DFT results

InGaZnO4 in a low-density amorphous state at 5.24 g/cm³, In atom (bonded to 5 O; 3.85 Å from the defect) at an O vacancy holding two H (charge +2; as one H on metal and a hydroxyl; the missing O was bonded to 2 In and 2 Zn; nearest metals Zn at 1.9 Å, Zn at 2.0 Å, In at 2.3 Å, In at 2.7 Å and Ga at 3.5 Å) by r2SCAN (remark: not checked against measurements; a learned potential made the glass; without the cell's charged background, about 0.2 eV higher per unit of positive charge; with the core hole its sign may differ) -> initial-state ΔBE(In 1s) vs. the In mean in the defect-free film 0.36 eV, initial-state ΔBE(In 1s) vs. the same atom without the defect 0.14 eV